First-principles data

Q: What does MACE-MPA-0 (machine-learned potential) give for Ti2PbCN2 (P3m1, trigonal)?
A: The lowest optical phonon at the zone centre (negative if imaginary) is 49.60 cm⁻¹.